Simulation summary

cubic Ta3Pb (Pm-3n) by r2SCAN+rVV10 => atomic volume 19.0 A^3/atom